| Crystal | Symmetry | System | Theory | Result |
|---|---|---|---|---|
| Ru3V2Y | P4/mmm | - | r²SCAN+rVV10 | density of states within about 0.2 eV of the Fermi level 0.790 states/eV per atom |
| Ir5Pt3Ni2 | Cm | Cm order with 52% unlike pairs | PBEsol | density of states within about 0.2 eV of the Fermi level 1.360 states/eV per atom; spin polarisation near the Fermi level -8.83 %; largest spin moment on one atom 0.294 μB |